Computed values

Within the Bethe-Salpeter equation for an X-ray absorption spectrum (on r2SCAN's bands), Al4C2SeS (P3m1) is found to have a σ_abs at the first C K-edge XAS peak (BSE) of 2.50 Mb.

Within the Bethe-Salpeter equation for an X-ray absorption spectrum (on r2SCAN's bands), AuCN (P6mm) is found to have a σ_abs at the first C K-edge XAS peak (BSE) of 9.70 Mb.